First-principles data

rutile TiO2/SnO2 (110) superlattice, 1/3 cation-plane stacking, zero stress, Pm symmetry, ideal rutile axes a ≤ b; GGA-PBEsol (remark: the same calculation in PBEsol on the r2SCAN+rVV10 structure missed its lab check); optical permittivity along a: 4.79; optical permittivity along b: 4.79; optical permittivity along c: 5.43
rutile cell of 8 TiO2 formula units with 2 Ti replaced with Y and 1 O atom removed, lowest-energy configuration found, (110) film under -2% biaxial strain, space group Cm, ideal rutile axes with a ≤ b; GGA-PBEsol (remark: the same calculation in PBEsol on the r2SCAN+rVV10 structure missed its lab check; for one orientation of the dopants; its symmetry isn't settled); optical permittivity along a: 5.17; optical permittivity along b: 5.19; optical permittivity along c: 5.80
(La, Cl) co-doped rutile TiO2 with 2 La replacing Ti and 2 Cl replacing O in 8 formula units, space group P1, lowest-energy configuration sampled, fully relaxed at zero pressure, a ≤ b in the parent rutile frame; LDA (remark: the same calculation in PBEsol on the r2SCAN+rVV10 structure missed its lab check; the rutile cell is probably only metastable; the rutile cell is partly reconstructed); optical permittivity along a: 5.31; optical permittivity along b: 5.29; optical permittivity along c: 5.76
Al-doped rutile TiO2 with 1 Al replacing Ti and 1 interstitial H per 16 formula units, space group P1, lowest-energy configuration sampled, fully relaxed at zero pressure, a ≤ b in the parent rutile frame; PBEsol on r²SCAN+rVV10 geometries (remark: this method missed its lab check; the rutile cell can't hold a distortion that may lower it); optical permittivity along a: 6.76; optical permittivity along b: 6.85; optical permittivity along c: 8.13
rocksalt-structured MgO, stress-free, space group Fm-3m, pseudocubic axes a ≤ b ≤ c; GGA-PBEsol (remark: the same calculation in PBEsol on the r2SCAN+rVV10 structure missed its lab check); optical permittivity along a: 3.17; optical permittivity along b: 3.17; optical permittivity along c: 3.17
perovskite SrTiO3 with 1 Ba for Sr in 4 formula units, (001) film at +3% biaxial strain, space group Pm, pseudocubic axes a ≤ b; GGA-PBEsol (remark: the same calculation in PBEsol on the r2SCAN+rVV10 structure missed its lab check; for one orientation of the dopants); optical permittivity along a: 5.43; optical permittivity along b: 5.42; optical permittivity along c: 5.95
rock-salt MgO supercell with 1 of its 16 Mg atoms replaced by Be, epitaxial (001) film, in-plane biaxial strain of -2%, monoclinic Cm, pseudocubic a ≤ b; PBEsol on r²SCAN+rVV10 geometries (remark: this method missed its lab check); optical permittivity along a: 3.13; optical permittivity along b: 3.13; optical permittivity along c: 3.20
La-doped rutile TiO2 with 1 La replacing Ti and 1 interstitial H per 8 formula units, space group P1, lowest-energy configuration sampled, fully relaxed at zero pressure, a ≤ b in the parent rutile frame; LDA (remark: the same calculation in PBEsol on the r2SCAN+rVV10 structure missed its lab check; the rutile cell is partly reconstructed); optical permittivity along a: 5.56; optical permittivity along b: 5.72; optical permittivity along c: 6.55
4-formula-unit SrTiO3 perovskite supercell with 3 Ba substituted for Sr, lowest arrangement found, (110) film at +2% biaxial strain, space group Pm, pseudocubic axes a ≤ b; PBEsol on r²SCAN+rVV10 geometries (remark: this method missed its lab check; for one orientation of the dopants); optical permittivity along a: 5.79; optical permittivity along b: 5.79; optical permittivity along c: 5.57
anatase TiO2, (101) film at 0% biaxial strain, space group I41/amd, the ideal anatase cell's axes; LDA (remark: the same calculation in PBEsol on the r2SCAN+rVV10 structure missed its lab check); optical permittivity along a: 6.90; optical permittivity along b: 6.90; optical permittivity along c: 6.29
(Al, Cl) co-doped rutile TiO2 with 1 Al replacing Ti and 1 Cl replacing O in 8 formula units, minimum-energy configuration among those examined, no residual stress, sp. gr. Cm, rutile parent-cell axes (a ≤ b); PBEsol on r²SCAN+rVV10 geometries (remark: this method missed its lab check); optical permittivity along a: 6.20; optical permittivity along b: 6.20; optical permittivity along c: 7.35
rutile cell of 16 TiO2 formula units with 2 Ti replaced with Al and 1 O atom removed, lowest arrangement found, (001) film at -2% biaxial strain, space group Fmm2, the ideal rutile cell's axes a ≤ b; PBEsol on r²SCAN+rVV10 geometries (remark: this method missed its lab check; the rutile cell can't hold a distortion that may lower it); optical permittivity along a: 6.38; optical permittivity along b: 6.38; optical permittivity along c: 7.66
KNbO3 perovskite, epitaxial (001) film, in-plane biaxial strain of -1%, monoclinic Cm, pseudocubic a ≤ b; PBEsol on r²SCAN+rVV10 geometries (remark: this method missed its lab check; functionals give different space groups); optical permittivity along a: 5.84; optical permittivity along b: 5.84; optical permittivity along c: 5.04
Ruddlesden-Popper Ca3Ti2O7, stress-free, space group Cmc21, the ideal Ruddlesden-Popper cell's axes a ≤ b; PBEsol on r²SCAN+rVV10 geometries (remark: this method missed its lab check); optical permittivity along a: 5.51; optical permittivity along b: 5.51; optical permittivity along c: 5.25
TiO2:Hf (rutile, 2 Hf_Ti in 8 f.u.), one quasi-random supercell, fully relaxed lattice, P1 symmetry, parent rutile axes a ≤ b; PBEsol on r²SCAN+rVV10 geometries (remark: this method missed its lab check); optical permittivity along a: 6.41; optical permittivity along b: 6.41; optical permittivity along c: 7.55
rutile cell of 8 TiO2 formula units with 2 Ti replaced with Al and 1 O atom removed, single SQS, zero stress, space group Cm, ideal rutile axes with a ≤ b; GGA-PBEsol (remark: the same calculation in PBEsol on the r2SCAN+rVV10 structure missed its lab check); optical permittivity along a: 5.72; optical permittivity along b: 5.72; optical permittivity along c: 6.31
Ruddlesden-Popper Sr3Ti2O7 with 2 La_Sr + 2 Na_Sr in a supercell of 2 formula units, lowest arrangement found, stress-free, space group Cc, the ideal Ruddlesden-Popper cell's axes a ≤ b; PBEsol on r²SCAN+rVV10 geometries (remark: this method missed its lab check); optical permittivity along a: 5.38; optical permittivity along b: 5.38; optical permittivity along c: 4.76
NdAlO3 perovskite, Pnma structure fully optimized at 0 GPa, pseudocubic axes chosen so that a ≤ b ≤ c; GGA-PBEsol (remark: the same calculation in PBEsol on the r2SCAN+rVV10 structure missed its lab check; functionals give different space groups); optical permittivity along a: 4.47; optical permittivity along b: 4.64; optical permittivity along c: 4.64
rutile TiO2 with 2 W for Ti and 1 Ti vacancy in 8 formula units, lowest arrangement found, stress-free, space group C2/m, the ideal rutile cell's axes a ≤ b; PBEsol on r²SCAN+rVV10 geometries (remark: this method missed its lab check; its symmetry isn't settled); optical permittivity along a: 6.72; optical permittivity along b: 6.72; optical permittivity along c: 7.08
Sr4Ti3O10 member of the Ruddlesden-Popper homologous series, (001) film at -1% biaxial strain, space group Cmce, the ideal Ruddlesden-Popper cell's axes a ≤ b; PBEsol on r²SCAN+rVV10 geometries (remark: this method missed its lab check); optical permittivity along a: 5.78; optical permittivity along b: 5.78; optical permittivity along c: 5.48
Sc-doped anatase TiO2 with 1 Sc on the Ti sublattice and 1 Li at interstitial sites per 8 f.u., most stable configuration found, fully relaxed cell, P1 symmetry, ideal anatase axes with a ≤ b; GGA-PBEsol (remark: the same calculation in PBEsol on the r2SCAN+rVV10 structure missed its lab check; functionals give different space groups); optical permittivity along a: 6.38; optical permittivity along b: 6.29; optical permittivity along c: 5.80
anatase-phase TiO2 with 2 Ga substituted for Ti and 1 O atom removed in a cell of 16 formula units, lowest-energy configuration found, relaxed to zero stress, space group P2/m, parent anatase axes with a ≤ b; PBEsol on r²SCAN+rVV10 geometries (remark: this method missed its lab check; its symmetry isn't settled); optical permittivity along a: 6.30; optical permittivity along b: 5.95; optical permittivity along c: 5.82
a (111) superlattice of perovskite SrTiO3 and SrHfO3, 1 and 1 cation planes in turn, stress-free, space group P21/c, pseudocubic axes a ≤ b ≤ c; GGA-PBEsol (remark: the same calculation in PBEsol on the r2SCAN+rVV10 structure missed its lab check); optical permittivity along a: 5.23; optical permittivity along b: 5.25; optical permittivity along c: 5.25
TiO2:Si (rutile, 1 Si_Ti in 8 f.u.), epitaxial (110) film, misfit strain +2%, P1 symmetry, a ≤ b in the ideal rutile setting; LDA (remark: the same calculation in PBEsol on the r2SCAN+rVV10 structure missed its lab check; for one orientation of the dopants); optical permittivity along a: 6.82; optical permittivity along b: 6.83; optical permittivity along c: 8.06